The reaction PH3(g) → PH2* + H* (dissociative adsorption; PH2 goes to the Ga atom and H to the As atom) at two bonded surface atoms (bare Ga and bare As) on clean GaAs(110) surface (slab model with a 1.35 nm² lateral cell) was studied in r2SCAN+rVV10, where its d(P–Ga) at the TS (bond formed) equals 2.37 Å, its d(H–As) at the TS (bond formed) equals 1.74 Å, its d(P–H) at the TS (bond cleaved) equals 1.83 Å and its lower bound on the magnitude of the imaginary frequency at the transition state equals 865 cm⁻¹.